Calculated properties

1. Na4Ni7O16 (P-1, #2): r²SCAN+U compression modulus 91 GPa
2. Ta3Re4Al(104) (I4/mmm, #139): DFT-PBEsol surface energy per unit area 3.45 J m⁻²
3. NaHg11Zn5RuO18 (P1, #1): DFT-r2SCAN mass density 8.62 g/cm³, energy above the lowest-energy combination of other phases 141 meV per atom, cohesive energy Ec 2.70 eV/atom
4. yttrium fluorosulfide(110) (P213, #198): r²SCAN+rVV10 surface energy per unit area 0.92 J m⁻²